DFT results

Formula  Symmetry  Case  Functional  Remark  Fermi contact term for ⁶⁹Ga [MHz]  Dipolar hyperfine coupling T(⁶⁹Ga) (A∥ = A_iso + 2T) [MHz]
wurtzite GaN  P63mc  Fe on Ga's site next to a vacancy of Ga, charge -3, spin 5/2, about C1 symmetry, nucleus: Ga with 4 N at 1.92 to 1.96 Å, 3.2 Å from the atom with the most spin, the higher in isotropic coupling's size of 2 such  PBEsol on HSE06 geometries  the isotropic part lacks core polarization  12.2  0.91
beta-gallium oxide  C2/m  N replacing O next to H at an interstitial site, charge +1, spin 1/2, on the O site with 3 Ga at a mean 1.87 Å, about C1 symmetry, nucleus: Ga with 4 O at 1.81 to 1.88 Å, 3.4 Å from the atom with the most spin  DD-PBE0 on HSE06 geometries  this charge is never the stable one; the isotropic part lacks core polarization  -6.44  0.38